First-principles data

Crystal & Case & Functional & Remark & Stable charge state with the Fermi level at the VBM of monolayer WS2 [e] & Stable defect charge at EC − EF = 0 in 1L WS2 [e] \\
\hline
O vacancy with 2 N in place of 2 O beside it near the interface of amorphous HfO2 on monolayer WS2 & 1.1 Å into the a-HfO2 from interface 1 & r2SCAN+rVV10 & one site in one model; shallow levels aren't counted; involves a charge at which two N have bonded as N2 or its anion; the defect moves or rebonds away from this site; includes a wider rearrangement of the stack & 6 & 0.00 \\